DFT results

According to HISS, an InAl3BAs5(11-20) slab (R3m, #160) (5.9 Å thick film) has an ionization energy of 5.22 eV.
At the HSE06 hybrid DFT level, Cs2AgCl7 (I4/mmm) shows a theoretical min. direct gap of 1.946 eV.
At the HSE06 hybrid DFT level, a TiMo2Al2(100) slab (P4/mbm, #127) (10.1 Å thick film) (remark: doubtful: it includes the strain energy of another functional's geometry) shows a surface energy σ of 3.00 J/m2.
According to HISS+SOC, yttrium on the vanadium site (Y_V) in tetragonal scheelite BVO (x_Y = 12.5%) has a theoretical largest spacing between adjacent energy levels near the Fermi level of 3.284 eV and a theoretical gap between the highest occupied and lowest unoccupied levels of 3.284 eV.
According to r2SCAN meta-GGA, NaAsS2 (C2/c, #15) has a harmonic mean of the directional hole effective masses of 1.028 m_e.
At the WC level, a Sn4GeTe5(110) slab (I4, #79) (13.9 Å thick film) shows an E_vac − E_CBM of 3.69 eV.
At the PET-MAD-S 1.6 (machine-learned potential) level, tantalum on the yttrium site (Ta_Y) in YAuO (P4/nmm, #129) (sublattice concentration 1/8) shows an energy of substitution of 3.45 eV.
According to r2SCAN meta-GGA, an Y2PdAg(110) slab (P4/mmm, #123) (9.9 Å thick film) has a surface energy σ of 1.04 J/m2.
At the DFT (PBEsol) level, lithium on the titanium site (Li_Ti) in tetragonal PTO (P4mm, #99) (sublattice concentration 1/6) shows an energy of substitution of 7.85 eV.
According to mBEEF, the (110) surface of Ti2FePt (P4/mmm) (6.0 Å film) (remark: doubtful: it includes the strain energy of another functional's geometry) has a surface energy σ of 2.22 J/m2.
At the r2SCAN meta-GGA level, Zn3Ta2NbF18 (Immm, #71) shows a D_calc of 4.300 g cm⁻³, an avg. NN distance rNN of 1.969 Å, a unit cell dimension a of 5.656 Å, a lattice constant b of 7.992 Å, a unit-cell edge length c of 16.96 Å and a mean Nb–neighbor distance (6 nearest neighbors) of 2.015 Å.
According to DD-RSH-CAM, Rh substituting for Fe in K3NaFe2O8 (P-3m1) (1 in 6) has a largest single-site spin moment (m_max) of 3.096 μ_B.
According to MACE-MPA-0 (machine-learned potential), Sc4Mn4Si3Ge (Pm, #6) has a Voigt–Reuss–Hill shear modulus of 53.50 GPa, a Hill Young's modulus EH of 133.5 GPa, a highest phonon frequency at q = 0 for the cell used in the calculation of 339.4 1/cm, an excess enthalpy over a mechanical mixture of Pnma ScMnSi and Pnma ScMnGe of 0.835 meV per atom, an isotropic Poisson ratio (VRH) of 0.248 and a polycrystalline longitudinal sound velocity of 5.764 km/s.
At the HSE06 hybrid DFT level, an anti-CdCl2-type diyttrium carbide(11-20) slab (7.1 Å thick film) shows a theoretical band gap of 0.00 eV. Measurements on bulk Y2C (R-3m) find a band gap of 0 eV (metallic, no gap).
At the r2SCAN meta-GGA level, the (110) surface of CaAgGe2 (Pnma) (9.2 Å film) shows a workfunction of 4.05 eV.
At the HSE06 hybrid DFT level, a Ba2Sr3Pd(100) slab (Immm, #71) (8.8 Å thick film) (remark: doubtful: it includes the strain energy of another functional's geometry) shows a surface energy σ of 0.42 J/m2.
At the MS0 level, In2Ga7BN10 (P1, #1) shows a me* of 0.14 m_e.
At the DFT-LDA level, a SrNi4P2(001) slab (P42/mnm, #136) (8.7 Å thick film) (remark: doubtful: it includes the strain energy of another functional's geometry) shows a surface energy σ of 1.67 J/m2.
According to HSE06 hybrid DFT, the (11-20) surface of Mg4Ag3Sn (R-3m) (9.5 Å film) (remark: doubtful: it includes the strain energy of another functional's geometry) has a surface energy σ of 0.68 J/m2.
At the PET-OMat-S (machine-learned potential) level, LiZnSc4Ni2 (P4/mmm, #123) shows an excess enthalpy over a mechanical mixture of P4/mmm LiSc2Ni and P4/mmm ZnSc2Ni of -11.48 meV per atom.
At the DFT (PBEsol) level, a BaSc4Al5(101) slab (P4/mmm, #123) (13.6 Å thick film) shows a workfunction of 3.27 eV.
According to HISS, CdSn4Se5 (I4/m) has a theoretical band gap of 0.47 eV.
At the DFT (PBEsol) level, silicon on the tin site (Si_Sn) in δ-AuSn (x_Si = 12.5%) shows a density of electronic states g(E) within roughly 0.4 eV on either side of the Fermi level of 0.360 states/eV per atom.
At the WC level, a neutral vacant lanthanum site (Va_La) (next to 9 Te) in La4SbTe7 (P-4m2, #115) (24-atom cell, μi = μi(pure element)) (remark: doubtful: it includes the strain energy of another functional's geometry) shows an energy of formation of 5.81 eV.
According to SevenNet-0 (machine-learned potential), a neutral Lu vacancy in C15 LuRh2 (Fd-3m) (24-atom cell, Lu-rich) has an energy of formation of 3.18 eV.
At the DFT (PBEsol) level, Mo2RhCo (Pmmm) shows a bulk modulus B of 289 GPa.
According to HSE06 hybrid DFT, a V2TiO5(001) slab (Cmcm, #63) (9.7 Å thick film) has a theoretical band gap of 1.91 eV.
At the rev-vdW-DF2 level, P substituting for Si in hexagonal WSi2 (P6222) (1 in 18) (remark: doubtful: it includes the strain energy of another functional's geometry) shows an energy of substitution of 1.03 eV.
At the WC level, the (0001) surface of TiW3 (R-3m) (5.5 Å film) shows a density of electronic states g(E) within roughly 0.2 eV on either side of the Fermi level of 1.155 states/eV per atom.
According to r2SCAN meta-GGA, yttrium on the lutetium site (Y_Lu) in LuAG (Lu3Al5O12) (Ia-3d, #230) (sublattice concentration 1/12) has an energy of substitution of -0.14 eV.
According to r2SCAN+rVV10, tin on the silicon site (Sn_Si) (site 2 of 2) in YSi3 (I4/mmm, #139) (sublattice concentration 1/24) has a density of electronic states g(E) within roughly 0.4 eV on either side of the Fermi level of 0.344 states/eV per atom.
At the optB88-vdW level, the (110) surface of Pt2Au (I4/mmm) (9.9 Å film) (remark: doubtful: it includes the strain energy of another functional's geometry) shows a surface energy σ of 1.78 J/m2.